Calculated properties

* ZrTiO4 (P21/m): GGA-PBEsol formation energy -3.3 eV per atom [measured: ZrTiO4 (Pbcn): formation enthalpy -2024.1 kJ/mol, or -3.4964 eV/atom (298 K)]
* V$_{2}$RuNiSi$_{2}$ (vanadium ruthenium nickel silicide) (R3m, rhombohedral): PET-OMat-S (machine-learned potential) lowest optical phonon at the zone centre (negative if imaginary) 74.07 cm⁻¹